When the KTaO3–La0.5Y0.5Al0.25Sc0.75O3 heterointerface grown on KTaO3(001) is calculated with a dielectric-dependent hybrid+SOC (remark: this method failed a lab check: barrier for electrons), the electron barrier from the first layer into the second is 2.66 eV.
We ran r2SCAN on tetragonal As4BeGa2Si (space group I-4, tetragonal) and found that its calculated band gap is 1.3 eV.